{"compound": "In3Ga2AlAs6", "space_group": "P-4m2", "system": "Ge substituting for As (site 2 of 3), 1 in 12", "method": "DFT-r2SCAN", "remark": "doubtful: it includes the strain energy of another functional's geometry", "energy of substitution [eV]": 1.40}
{"compound": "WNbS₃Te", "space_group": "P3m1, No. 156", "system": "iron substituting for niobium, on 1 of 4 sublattice sites", "method": "DFT (LDA)", "remark": "doubtful: it includes the strain energy of another functional's geometry", "energy of substitution [eV]": 0.69}